Calculated properties

| crystal | functional | remark | ΔEr (each adsorbed species calculated separately) [eV] |
|---|---|---|---|
| surface reaction cyclo[CH(SiH2)CHCHCHCH]* → (Cp)* + SiH2* over the (110) surface of tetragonal MoSi2, Mo/Si-terminated | optB88-vdW//rev-vdW-DF2 | not checked against measurements | 0.10 |
| dissociation of adsorbed CH2CCHCCH into adsorbed CH2CCH and CHC on the Al-terminated NiAl(100) surface | RPBE//rev-vdW-DF2 | not checked against measurements | -0.10 |